Computed values

Compound & Space group & System & Theory & Remark & Result \\
\hline
RhSi & Pnma, orthorhombic & Al substituting for Si, rich limits set by the pure elements or spontaneous vacancies, ignoring other compounds & optB86b-vdW on r2SCAN geometries & not checked against measurements & solution energy of Al under Rh-rich conditions, relative to bulk Al -1.44 eV; solution energy of Al under Si-rich conditions, relative to bulk Al 0.13 eV \\
VN & P$\bar{6}$m2, hexagonal & Ta substituting for vanadium, rich limits set by the pure elements or spontaneous vacancies, ignoring other compounds & DFT-r2SCAN & not checked against measurements & solution energy of Ta under V-rich conditions, relative to bulk Ta 0.49 eV; solution energy of Ta under N-rich conditions, relative to bulk Ta -2.22 eV \\